Relaxed structures from a DFT study of interstitial O near the interface of orthorhombic Hf0.5Zr0.5O2(100) on amorphous SiO2

They can include metastable forms and reference structures, such as a clean host or a free molecule. Learned potentials proposed many of the starting structures, and made any amorphous part.

A periodic cell (Hf25O175Si37Zr25, charge +2), relaxed in r2SCAN:
262
Lattice="11.3069 0 0 0.0483 11.343 0 0 0 25.8547" pbc="T T T"
O 9.704 7.989 0.008
O 11.185 10.247 0.057
O 6.738 1.092 0.173
O 0.415 6.814 0.202
O 4.669 7.786 0.208
O 9.312 1.905 0.303
O 7.15 8.806 0.291
O 2.439 10.823 0.314
O 4.874 4.189 0.404
Zr 2.42 1.859 0.995
Zr 9.103 4.141 0.959
Hf 1.073 4.992 0.997
Zr 11.327 8.575 1.218
Zr 4.619 5.934 1.254
Zr 6.871 10.735 1.285
Hf 10.475 0.614 1.445
Hf 5.904 2.825 1.353
Hf 8.225 7.413 1.391
Hf 3.659 9.573 1.405
O 1.98 8.447 1.724
O 8.812 10.74 1.722
O 4.263 1.605 1.8
O 10.92 3.718 1.85
O 6.551 6.253 1.822
O 7.682 3.356 2.429
O 0.959 1.092 2.477
O 2.02 3.426 2.463
O 3.141 5.618 2.547
O 5.388 10.151 2.503
O 8.867 5.644 2.581
O 9.911 7.946 2.559
O 6.51 1.075 2.745
O 4.201 7.963 2.745
O 11.053 10.244 2.693
O 0.673 6.212 2.866
O 5.278 4.066 3.002
O 7.508 8.679 2.99
O 3.047 10.752 3.028
O 9.799 1.632 3.108
Zr 0.259 2.873 3.649
Zr 2.434 7.351 3.632
Zr 4.693 0.599 3.712
Zr 7.054 5.141 3.658
Zr 9.28 9.712 3.74
Hf 7.976 1.851 4.032
Hf 3.432 4.115 3.997
Hf 10.291 6.335 4.024
Hf 5.707 8.61 4.043
Hf 1.247 10.922 4.018
O 1.266 8.82 4.447
O 3.506 2.033 4.457
O 10.342 4.274 4.509
O 5.846 6.555 4.484
O 8.095 11.127 4.522
O 0.51 1.31 5.049
O 7.303 3.591 5.061
O 2.777 5.84 5.067
O 9.585 8.117 5.065
O 5.076 10.375 5.073
O 1.689 3.584 5.234
O 8.486 5.856 5.227
O 6.174 1.331 5.32
O 3.967 8.104 5.306
O 10.749 10.405 5.275
O 4.683 4.274 5.708
O 0.224 6.553 5.682
O 6.99 8.845 5.712
O 2.494 11.108 5.709
O 9.177 2.039 5.762
Zr 2.322 1.835 6.315
Zr 9.112 4.109 6.324
Zr 4.589 6.363 6.312
Zr 0.091 8.65 6.289
Zr 6.87 10.932 6.327
Hf 10.375 0.657 6.64
Hf 8.142 7.441 6.624
Hf 3.668 9.707 6.645
Hf 5.857 2.919 6.683
Hf 1.368 5.155 6.662
O 6.446 6.251 7.116
O 1.937 8.585 7.124
O 4.155 1.754 7.192
O 10.963 4 7.164
O 8.7 10.847 7.176
O 0.844 1.147 7.608
O 9.918 7.969 7.647
O 7.633 3.457 7.728
O 3.143 5.684 7.677
O 5.433 10.251 7.694
O 11.049 10.238 7.837
O 2.006 3.414 7.946
O 8.795 5.71 7.858
O 4.287 8.005 7.891
O 6.547 1.181 7.975
O 0.759 6.285 8.336
O 9.779 1.774 8.425
O 5.24 3.983 8.421
O 7.533 8.57 8.353
O 3.081 10.841 8.384
Zr 6.955 5.242 8.943
Zr 2.516 7.447 8.9
Zr 9.234 9.756 8.911
Zr 4.77 0.658 8.996
Zr 0.194 2.907 8.976
Hf 10.23 6.44 9.205
Hf 1.234 10.846 9.16
Hf 5.712 8.723 9.319
Hf 7.948 1.947 9.371
Hf 3.434 4.051 9.379
O 5.704 6.63 9.693
O 1.216 8.783 9.654
O 10.325 4.378 9.835
O 3.545 1.987 10.005
O 8.292 11.291 9.975
O 0.646 1.235 10.116
O 9.623 8.175 10.249
O 2.737 5.84 10.264
O 5.147 10.479 10.3
O 7.313 3.719 10.42
O 8.426 5.996 10.419
O 10.728 10.402 10.377
O 6.201 1.47 10.64
O 1.618 3.559 10.649
O 3.901 8.225 10.561
O 0.03 6.571 11.031
O 7.036 8.968 10.966
O 4.678 4.319 11.06
O 2.258 10.849 11.121
O 9.177 2.221 11.152
Zr 2.192 1.56 11.543
Zr 9.049 4.296 11.521
Zr 4.463 6.423 11.474
Zr 0.155 8.695 11.469
Hf 10.014 0.43 11.688
Zr 6.761 10.981 11.717
Hf 1.238 5.274 11.878
Hf 8.26 7.575 11.855
Hf 5.907 3.056 12.134
O 6.4 6.41 12.167
O 1.875 8.252 12.288
Hf 3.4 9.555 12.31
O 10.875 4.001 12.537
O 0.287 1.486 12.61
O 8.49 11.126 12.616
O 3.018 5.81 12.855
O 9.91 8.203 12.898
O 3.487 0.936 12.976
O 8.79 5.828 13.015
O 11.002 10.341 12.962
O 5.213 10.381 13.134
O 6.095 1.276 13.159
O 7.451 3.832 13.233
O 4.628 7.771 13.197
O 1.891 3.267 13.304
Si 0.275 2.866 13.434
O 7.305 8.324 13.546
O 4.52 3.403 13.58
Si 6.118 7.269 13.587
Si 4.816 0.497 13.82
O 0.81 5.868 13.798
Si 10.362 9.291 14.043
Si 7.817 5.168 14.164
O 2.711 9.858 14.169
Si 3.163 3.491 14.417
Si 2.295 6.116 14.352
O 6.502 6.054 14.631
O 0.336 8.706 14.82
O 10.981 2.619 14.861
O 2.895 4.872 15.201
O 2.574 7.437 15.207
Si 1.902 8.914 15.193
O 9.234 9.614 15.15
O 4.768 0.649 15.442
O 2.868 2.323 15.498
O 8.692 4.949 15.492
O 0.35 0.22 15.981
Si 11.04 1.692 16.187
Si 4.107 1.81 16.4
O 9.531 7.328 16.404
O 5.073 3.123 16.545
O 9.501 1.504 16.631
Si 9.235 8.914 16.631
Si 9.433 5.745 16.708
O 1.824 9.52 16.708
O 10.831 4.976 17.001
Si 0.569 10.438 17.164
O 0.561 2.565 17.263
O 7.515 3.05 17.35
O 7.809 9.119 17.421
O 10.484 9.612 17.42
Si 6.052 3.566 17.756
O 3.679 1.393 17.913
Si 8.717 2.143 17.889
Si 11.128 3.767 18.054
O 6.115 5.152 18.108
O 8.675 5.567 18.107
O 0.895 11.247 18.529
O 8.088 0.939 18.749
O 9.785 3.081 18.689
Si 7.1 8.89 18.889
Si 7.356 5.789 18.974
O 5.558 2.769 19.077
O 0.795 4.285 19.208
O 5.486 9.069 19.182
O 7.311 7.353 19.294
Si 4.264 1.85 19.375
O 1.344 6.881 19.645
O 7.828 9.911 19.909
Si 8.467 0.019 20.014
Si 0.339 10.91 20.008
O 10.093 11.209 20.118
O 4.719 0.535 20.174
O 0.586 9.34 20.215
Si 1.168 5.395 20.277
O 3.316 2.655 20.44
O 7.478 4.999 20.372
O 3.127 8.692 20.474
Si 1.601 8.174 20.591
Si 4.741 8.799 20.613
O 2.566 5.062 21.004
O 1.015 0.455 21.133
O 7.983 0.788 21.326
O 5.07 4.42 21.265
O 5.282 7.45 21.337
O 0.024 5.478 21.446
Si 3.572 3.903 21.469
Si 4.697 0.154 21.75
Si 6.618 4.589 21.665
O 5.102 9.931 21.722
O 1.151 7.742 22.114
O 7.222 3.216 22.232
O 3.265 0.37 22.42
Si 7.243 1.626 22.447
Si 1.693 0.639 22.566
O 5.742 1.046 22.602
Si 0.363 6.431 22.701
O 6.646 5.77 22.793
Si 5.566 6.969 22.846
O 3.401 3.647 23.081
O 1.407 2.113 23.183
O 4.163 6.418 23.485
O 1.527 5.74 23.627
O 10.402 6.697 23.647
O 1.178 10.915 23.673
O 8.106 1.408 23.807
O 6.082 8.165 23.821
O 3.224 8.98 24.121
Si 2.514 2.82 24.165
Si 2.81 6.397 24.3
O 2.317 8.134 24.403
O 3.318 1.715 25.014
Si 7.938 1.926 25.295
Si 10.204 6.451 25.257
Si 5.754 8.713 25.293
Si 1.112 11.094 25.262
O 1.879 3.568 25.533
O 7.433 3.428 25.65
O 10.695 4.818 25.567
O 5.175 10.178 25.724
O 0.603 1.216 25.811
O 8.645 5.912 25.809
O 2.86 5.955 25.827

A periodic cell (Hf25O175Si37Zr25, charge +2), relaxed in r2SCAN:
262
Lattice="11.3069 0 0 0.0483 11.343 0 0 0 25.8547" pbc="T T T"
O 2.767 6.001 0.047
O 10.881 5.363 0.061
O 9.82 7.829 0.092
O 6.786 1.089 0.181
O 4.732 7.764 0.194
O 7.234 8.769 0.22
O 11.335 10.207 0.171
O 9.374 1.929 0.28
O 4.892 4.231 0.403
O 2.602 11.086 0.519
Zr 2.439 1.843 0.933
Zr 9.138 4.142 1.008
Hf 1.285 4.929 1.225
Hf 5.918 2.837 1.335
Zr 4.62 5.954 1.272
Zr 0.106 8.533 1.322
Hf 3.685 9.528 1.325
Zr 6.907 10.72 1.279
Hf 10.563 0.58 1.372
Hf 8.202 7.4 1.423
O 8.859 10.721 1.686
O 4.281 1.663 1.818
O 10.962 3.647 1.797
O 6.557 6.256 1.848
O 2.022 8.455 1.839
O 7.711 3.374 2.413
O 0.97 1.073 2.484
O 2.006 3.398 2.508
O 3.051 5.585 2.517
O 8.886 5.643 2.541
O 5.397 10.135 2.473
O 9.868 7.964 2.583
O 6.531 1.07 2.73
O 0.606 6.361 2.68
O 4.254 7.893 2.727
O 11.093 10.205 2.699
O 7.5 8.692 2.947
O 5.279 4.104 2.99
O 9.806 1.595 3.089
O 3.091 10.702 3.076
Zr 4.694 0.584 3.684
Zr 0.217 2.809 3.663
Zr 7.054 5.141 3.675
Zr 2.5 7.393 3.684
Zr 9.31 9.729 3.734
Hf 7.993 1.83 4.022
Hf 3.452 4.082 4.026
Hf 10.287 6.361 4.022
Hf 5.719 8.622 4.036
Hf 1.289 10.913 4.015
O 3.528 2.024 4.471
O 10.366 4.295 4.463
O 5.862 6.558 4.493
O 1.28 8.814 4.464
O 8.098 11.119 4.513
O 7.32 3.583 5.045
O 0.528 1.29 5.057
O 2.801 5.822 5.051
O 9.594 8.121 5.071
O 5.094 10.372 5.071
O 1.698 3.569 5.243
O 8.505 5.86 5.201
O 6.195 1.326 5.319
O 3.959 8.106 5.279
O 10.759 10.399 5.273
O 0.264 6.547 5.623
O 9.214 2.045 5.737
O 4.705 4.267 5.707
O 7.001 8.837 5.691
O 2.504 11.106 5.723
Zr 2.33 1.827 6.33
Zr 9.12 4.107 6.319
Zr 4.603 6.362 6.321
Zr 0.098 8.654 6.299
Zr 6.876 10.928 6.329
Hf 10.385 0.65 6.649
Hf 8.148 7.445 6.63
Hf 5.872 2.904 6.689
Hf 1.376 5.145 6.661
Hf 3.678 9.713 6.653
O 10.967 3.998 7.147
O 6.459 6.24 7.105
O 1.949 8.584 7.12
O 4.166 1.751 7.197
O 8.709 10.844 7.17
O 0.851 1.142 7.612
O 9.93 7.96 7.643
O 7.647 3.451 7.715
O 3.15 5.68 7.667
O 5.442 10.248 7.691
O 8.802 5.706 7.846
O 11.055 10.234 7.84
O 2.008 3.413 7.948
O 4.301 7.995 7.868
O 6.557 1.178 7.977
O 0.758 6.284 8.314
O 7.539 8.565 8.333
O 9.784 1.772 8.417
O 5.248 3.974 8.419
O 3.089 10.833 8.388
Zr 6.961 5.236 8.946
Zr 2.524 7.448 8.9
Zr 9.237 9.75 8.921
Zr 4.782 0.657 9.006
Zr 0.199 2.901 8.983
Hf 10.233 6.434 9.208
Hf 1.242 10.832 9.174
Hf 5.718 8.719 9.323
Hf 7.958 1.942 9.38
Hf 3.44 4.042 9.387
O 1.214 8.771 9.648
O 5.708 6.621 9.681
O 10.32 4.369 9.825
O 3.549 1.982 10.008
O 8.306 11.29 9.973
O 0.652 1.229 10.112
O 9.623 8.168 10.244
O 2.735 5.836 10.255
O 5.159 10.476 10.289
O 7.314 3.714 10.416
O 8.427 5.992 10.417
O 10.733 10.395 10.383
O 3.905 8.22 10.538
O 6.205 1.464 10.641
O 1.621 3.554 10.649
O 7.047 8.969 10.943
O 11.332 6.558 11.026
O 4.677 4.318 11.058
O 2.256 10.838 11.133
O 9.181 2.217 11.154
Zr 2.191 1.551 11.549
Zr 9.045 4.296 11.527
Zr 4.453 6.427 11.469
Zr 0.16 8.682 11.48
Hf 10.009 0.416 11.696
Zr 6.751 10.968 11.725
Hf 1.239 5.273 11.886
Hf 8.254 7.577 11.864
Hf 5.9 3.053 12.141
O 6.388 6.42 12.157
O 1.863 8.233 12.292
Hf 3.371 9.536 12.362
O 10.872 3.999 12.526
O 0.289 1.482 12.6
O 8.479 11.124 12.617
O 3.021 5.808 12.857
O 9.907 8.198 12.9
O 3.48 0.939 12.986
O 8.776 5.824 13.022
O 10.989 10.34 12.975
O 5.205 10.384 13.14
O 6.089 1.276 13.16
O 7.438 3.833 13.235
O 4.615 7.782 13.187
O 1.881 3.266 13.307
Si 0.267 2.861 13.426
O 7.299 8.325 13.537
O 4.51 3.401 13.579
Si 6.108 7.28 13.58
Si 4.811 0.5 13.828
O 0.808 5.858 13.797
Si 10.349 9.286 14.054
Si 7.792 5.173 14.17
O 2.705 9.865 14.207
Si 3.154 3.493 14.42
Si 2.288 6.118 14.354
O 6.468 6.054 14.618
O 10.94 2.601 14.835
O 0.32 8.697 14.83
O 2.891 4.875 15.203
O 2.561 7.439 15.213
Si 1.883 8.916 15.214
O 9.214 9.606 15.157
O 4.771 0.666 15.448
O 2.855 2.323 15.498
O 8.642 4.965 15.516
O 0.306 0.205 15.979
Si 10.993 1.677 16.165
Si 4.097 1.822 16.405
O 9.479 7.333 16.436
O 9.45 1.504 16.601
O 5.041 3.152 16.554
Si 9.194 8.923 16.647
Si 9.384 5.75 16.739
O 1.787 9.516 16.733
O 10.783 4.973 17.003
O 0.518 2.555 17.231
Si 0.531 10.439 17.178
O 7.483 3.075 17.337
O 7.768 9.141 17.44
O 10.445 9.617 17.435
Si 6.026 3.593 17.763
O 3.672 1.394 17.915
Si 8.671 2.144 17.863
Si 11.088 3.749 18.034
O 6.095 5.173 18.142
O 8.648 5.571 18.154
O 0.853 11.263 18.537
O 8.027 0.941 18.71
O 9.749 3.06 18.672
Si 7.041 8.913 18.903
Si 7.327 5.812 19.02
O 5.538 2.789 19.08
O 0.77 4.249 19.182
O 5.417 9.06 19.175
O 7.283 7.382 19.32
Si 4.247 1.868 19.376
O 1.203 6.872 19.609
O 7.735 9.956 19.928
Si 8.406 0.054 19.998
Si 0.28 10.93 20.013
O 10.03 11.227 20.093
O 4.73 0.571 20.186
Si 1.106 5.38 20.239
O 0.506 9.356 20.207
O 3.269 2.674 20.414
O 7.434 5.051 20.442
O 3.024 8.637 20.429
Si 1.484 8.156 20.566
Si 4.632 8.783 20.585
O 2.525 5.103 20.948
O 0.943 0.466 21.154
O 5.004 4.445 21.214
O 7.958 0.878 21.292
O 5.185 7.44 21.321
Si 3.508 3.933 21.433
O 11.293 5.389 21.434
Si 6.525 4.61 21.694
O 4.955 9.915 21.704
Si 4.656 0.158 21.752
O 0.999 7.714 22.072
O 7.102 3.232 22.279
O 3.231 0.472 22.39
Si 7.204 1.638 22.458
Si 1.649 0.676 22.575
O 5.746 0.964 22.636
Si 0.289 6.379 22.667
Si 5.436 7.01 22.847
O 6.468 5.767 22.852
O 3.339 3.72 23.05
O 1.364 2.156 23.184
O 10.23 6.533 23.542
O 3.993 6.629 23.536
O 1.456 5.76 23.637
O 1.208 10.934 23.678
O 8.115 1.437 23.794
O 6.034 8.214 23.767
Si 2.48 2.872 24.147
Si 2.668 6.481 24.385
O 1.942 8.127 24.569
O 3.361 1.806 24.968
Si 9.934 6.428 25.119
O 2.523 9.288 25.16
Si 7.979 1.928 25.296
O 0.763 7.727 25.293
Si 5.804 8.707 25.271
Si 1.325 10.927 25.289
O 1.83 3.584 25.539
O 7.47 3.422 25.671
O 8.499 5.829 25.683
O 5.254 10.17 25.72
O 0.682 1.111 25.768

A periodic cell (Hf25O175Si37Zr25, charge +2), relaxed in r2SCAN:
262
Lattice="11.3069 0 0 0.0483 11.343 0 0 0 25.8547" pbc="T T T"
O 2.778 6.005 0.042
O 10.925 5.46 0.12
O 9.725 7.916 0.104
O 11.125 10.257 0.128
O 6.753 1.122 0.183
O 9.336 1.962 0.297
O 4.724 7.802 0.254
O 7.191 8.822 0.258
O 2.439 10.803 0.291
O 4.853 4.21 0.413
Zr 2.417 1.795 0.937
Zr 9.138 4.186 1.006
Hf 1.323 4.947 1.204
Zr 4.594 5.956 1.244
Hf 5.906 2.85 1.343
Zr 0.051 8.59 1.326
Zr 6.867 10.755 1.275
Hf 10.479 0.624 1.421
Hf 8.174 7.415 1.423
Hf 3.674 9.559 1.368
O 8.798 10.764 1.738
O 4.264 1.617 1.783
O 10.961 3.663 1.788
O 6.542 6.236 1.824
O 1.994 8.493 1.819
O 7.708 3.394 2.415
O 0.943 1.077 2.471
O 2.022 3.385 2.488
O 3.053 5.59 2.52
O 8.873 5.663 2.549
O 5.384 10.153 2.494
O 9.858 7.974 2.591
O 6.504 1.103 2.743
O 0.623 6.362 2.723
O 4.213 7.928 2.745
O 11.045 10.245 2.709
O 5.269 4.084 3.006
O 7.483 8.672 2.976
O 3.054 10.765 3.014
O 9.787 1.635 3.114
Zr 4.685 0.607 3.698
Zr 0.219 2.844 3.652
Zr 7.04 5.154 3.669
Zr 2.455 7.398 3.671
Zr 9.27 9.735 3.756
Hf 7.967 1.858 4.035
Hf 3.443 4.098 4.027
Hf 10.279 6.372 4.025
Hf 5.696 8.626 4.05
Hf 1.258 10.934 4.017
O 3.511 2.039 4.467
O 10.355 4.308 4.467
O 5.837 6.564 4.488
O 1.265 8.841 4.459
O 8.076 11.141 4.525
O 0.509 1.311 5.048
O 7.299 3.603 5.053
O 2.785 5.84 5.052
O 9.579 8.132 5.081
O 5.068 10.388 5.071
O 1.684 3.586 5.236
O 8.49 5.872 5.204
O 6.173 1.343 5.325
O 3.946 8.118 5.295
O 10.74 10.416 5.279
O 0.25 6.568 5.633
O 4.682 4.28 5.714
O 6.984 8.854 5.699
O 2.493 11.121 5.706
O 9.186 2.061 5.751
Zr 2.313 1.843 6.329
Zr 9.104 4.124 6.324
Zr 4.583 6.376 6.325
Zr 0.081 8.671 6.306
Zr 6.857 10.944 6.338
Hf 8.132 7.456 6.635
Hf 10.364 0.668 6.653
Hf 5.854 2.922 6.697
Hf 1.362 5.161 6.663
Hf 3.659 9.725 6.656
O 10.953 4.013 7.147
O 6.442 6.254 7.107
O 1.93 8.601 7.124
O 4.147 1.764 7.197
O 8.69 10.859 7.175
O 0.835 1.156 7.607
O 9.915 7.976 7.648
O 7.632 3.467 7.721
O 3.134 5.695 7.67
O 5.424 10.261 7.693
O 8.788 5.721 7.848
O 11.037 10.251 7.844
O 1.994 3.427 7.948
O 4.282 8.011 7.878
O 6.539 1.193 7.979
O 0.744 6.298 8.317
O 7.524 8.577 8.338
O 9.771 1.785 8.421
O 5.232 3.988 8.424
O 3.07 10.851 8.385
Zr 2.509 7.46 8.908
Zr 9.221 9.764 8.926
Zr 4.764 0.67 9.009
Zr 0.186 2.915 8.985
Zr 6.947 5.25 8.951
Hf 10.22 6.448 9.212
Hf 1.226 10.847 9.177
Hf 5.703 8.73 9.328
Hf 7.943 1.956 9.384
Hf 3.424 4.054 9.394
O 1.2 8.787 9.649
O 5.694 6.634 9.686
O 10.308 4.383 9.825
O 3.534 1.994 10.011
O 8.287 11.303 9.974
O 0.64 1.244 10.113
O 9.61 8.182 10.248
O 2.723 5.849 10.261
O 5.144 10.49 10.29
O 7.302 3.728 10.419
O 8.414 6.005 10.417
O 10.718 10.411 10.386
O 3.894 8.232 10.548
O 6.191 1.479 10.644
O 1.608 3.568 10.653
O 7.033 8.981 10.946
O 11.32 6.571 11.028
O 4.664 4.328 11.063
O 2.242 10.85 11.136
O 9.169 2.229 11.154
Zr 9.035 4.308 11.527
Zr 4.442 6.437 11.478
Zr 0.148 8.696 11.483
Zr 2.179 1.563 11.556
Hf 9.998 0.43 11.702
Zr 6.738 10.981 11.725
Hf 1.226 5.288 11.892
Hf 8.242 7.589 11.867
Hf 5.89 3.065 12.148
O 6.379 6.424 12.163
O 1.85 8.242 12.291
Hf 3.36 9.545 12.361
O 10.864 4.01 12.527
O 0.277 1.496 12.606
O 8.466 11.136 12.618
O 3.009 5.818 12.863
O 9.897 8.209 12.901
O 3.47 0.951 12.989
O 8.771 5.835 13.017
O 10.977 10.351 12.975
O 5.193 10.392 13.136
O 6.077 1.286 13.163
O 7.437 3.84 13.235
O 4.609 7.784 13.198
O 1.874 3.274 13.315
Si 0.257 2.876 13.432
O 7.289 8.331 13.54
O 4.503 3.415 13.585
Si 6.103 7.283 13.588
Si 4.8 0.506 13.83
O 0.798 5.867 13.804
Si 10.339 9.297 14.055
Si 7.797 5.179 14.171
O 2.698 9.873 14.206
Si 3.148 3.501 14.429
Si 2.278 6.127 14.362
O 6.476 6.059 14.625
O 10.929 2.622 14.841
O 0.314 8.711 14.828
O 2.883 4.884 15.21
O 2.551 7.449 15.218
Si 1.876 8.927 15.216
O 9.201 9.611 15.156
O 4.761 0.661 15.45
O 2.86 2.332 15.509
O 8.668 4.962 15.501
O 0.308 0.221 15.952
Si 11.004 1.695 16.169
Si 4.099 1.819 16.414
O 9.509 7.335 16.415
O 9.469 1.506 16.627
O 5.06 3.136 16.56
Si 9.197 8.918 16.643
Si 9.414 5.753 16.721
O 1.778 9.534 16.731
O 10.812 4.984 17.005
O 0.539 2.573 17.228
Si 0.52 10.461 17.16
O 7.503 3.062 17.361
O 7.772 9.101 17.445
O 10.438 9.634 17.424
Si 6.041 3.576 17.773
O 3.675 1.393 17.925
Si 8.701 2.147 17.894
Si 11.119 3.765 18.045
O 6.104 5.16 18.134
O 8.66 5.575 18.122
O 0.821 11.319 18.501
O 9.78 3.076 18.686
O 8.076 0.942 18.754
Si 7.068 8.88 18.921
Si 7.349 5.788 19.002
O 5.554 2.77 19.09
O 0.798 4.26 19.198
O 5.454 9.033 19.22
O 7.304 7.349 19.346
Si 4.258 1.854 19.389
O 1.281 6.864 19.606
O 7.789 9.922 19.924
Si 8.44 0.026 20.026
Si 0.31 10.938 19.987
O 0.575 9.365 20.111
O 4.715 0.546 20.197
O 10.063 11.208 20.154
Si 1.161 5.383 20.261
O 3.304 2.669 20.439
O 7.481 4.98 20.391
O 3.071 8.661 20.444
Si 1.533 8.171 20.54
Si 4.674 8.768 20.637
O 2.579 5.091 20.967
O 1.002 0.474 21.112
O 7.956 0.806 21.333
O 5.062 4.432 21.269
O 5.178 7.418 21.39
Si 3.559 3.924 21.462
O 0.049 5.419 21.46
Si 6.605 4.593 21.682
O 5.021 9.914 21.735
Si 4.664 0.146 21.769
O 1.009 7.773 22.035
O 7.177 3.212 22.266
O 3.234 0.415 22.427
Si 7.214 1.621 22.466
Si 1.658 0.677 22.554
O 5.731 1.003 22.639
Si 0.357 6.435 22.678
O 6.64 5.783 22.799
Si 5.51 6.938 22.89
O 3.375 3.657 23.067
O 1.367 2.15 23.18
O 1.545 5.848 23.625
O 4.197 6.345 23.649
O 10.303 6.602 23.564
O 1.125 10.958 23.647
O 8.105 1.426 23.819
O 6.041 8.183 23.811
Si 2.486 2.847 24.154
Si 2.776 6.569 24.371
O 2.702 8.256 24.372
O 1.322 8.646 24.583
O 3.306 1.73 24.985
Si 9.998 6.524 25.141
Si 1.082 11.009 25.244
Si 7.949 1.963 25.302
Si 5.771 8.728 25.287
O 0.754 7.662 25.424
O 1.847 3.557 25.552
O 7.444 3.457 25.677
O 8.56 5.851 25.674
O 5.195 10.192 25.722
O 0.603 1.163 25.791
